At the DFT-r2SCAN level, a (11-20) slab of trigonal Al1 Be2 Ir3 [P-3m1] shows an E_surf of 2.69 J/m².
According to DFT-r2SCAN, a (20-23) slab of hexagonal La2 Ni2 Se1 [P6_3/mmc] (remark: perhaps lowered by a distortion) has an E_surf of 1.04 J/m².